Task: estimate the RPBE result for C diffusion along the Σ5 (310)[001] symmetric tilt grain boundary in fcc Ag (remark: the same calculation in r2SCAN missed its lab check).
Answer: segregation energy, E_seg, with respect to the most stable bulk site in Ag (negative for attraction) -0.39 eV